[r2SCAN ΔSCF on r2SCAN+rVV10 geometries] (101) surface of α-cristobalite SiO2 bearing 2.4 trimethylsiloxy and 2.4 OH groups per square nanometer, O atom (in CH2O2; bonded to H and C; donating an H bond to O) of reacted HCOOH (turned into C2H5O2 (with CH3 from the slab, on Si)), coverage = 0.61/nm2 (remark: its lab check passed, but had no case like this; one of several forms of this termination; other products may be lower): core-level O 1s binding energy (from the vacuum level of the adsorbate-free surface, calibrated to one measured line) = 537.66 eV, core-level O 1s binding-energy shift (relative to the substrate's own line) = 0.39 eV, initial-state part of the O 1s shift (relative to the substrate's own line) = -0.09 eV, final-state (screening) part of the O 1s shift (relative to the substrate's own line) = 0.48 eV
[r2SCAN ΔSCF on r2SCAN+rVV10 geometries] fluorinated monoclinic HfO2(001) with 7.6 × 10¹⁴ bridging F atoms/cm², surface O atom (bonded to 4 Hf; 2.5 Å below the surface's top heavy atom; one of 8 alike) (remark: its lab check passed, but had no case like this; one of several forms of this termination; the surface is metastable, as it has a lower form): core-level O 1s binding energy (from the vacuum level, calibrated to one measured line) = 536.84 eV, core-level O 1s binding-energy shift (relative to the substrate's own line) = 0.40 eV, initial-state part of the O 1s shift (relative to the substrate's own line) = 0.24 eV, final-state (screening) part of the O 1s shift (relative to the substrate's own line) = 0.16 eV
[r2SCAN ΔSCF on r2SCAN+rVV10 geometries] hydroxylated α-Al2O3(0001) surface with 15.3 bridging OH groups per nm², surface O atom (bonded to H and 2 Al, and to Ru of the adsorbate; donating 2 H bonds to O; level with the adsorbate-free surface's top heavy atom; one of 2 alike) beside the adsorbed product of the step O-H* + RuCp2 → O-Ru(C5H5)* + CpH, coverage = 0.73/nm2 (remark: its lab check passed, but had no case like this; the product may have lower forms): core-level O 1s binding energy (from the vacuum level of the adsorbate-free surface, calibrated to one measured line) = 535.62 eV, core-level O 1s binding-energy shift (relative to the substrate's own line) = 1.38 eV, initial-state part of the O 1s shift (relative to the substrate's own line) = 1.05 eV, final-state (screening) part of the O 1s shift (relative to the substrate's own line) = 0.33 eV